First-principles data

According to DFT (LDA), a neutral Au_In center (next to 3 Ag, 5 Au and 2 In) in Au3Ag2In3 (space group C2/m, no. 12) (24-atom cell, μi = μi(pure element)) (remark: doubtful: it includes the strain energy of another functional's geometry) has a defect formation energy of 0.57 eV.
According to DFT (LDA), the (11-20) facet of Ba2YS3 (space group P-3m1, no. 164) (t_film = 12.5 Å) has a work function of 1.83 eV.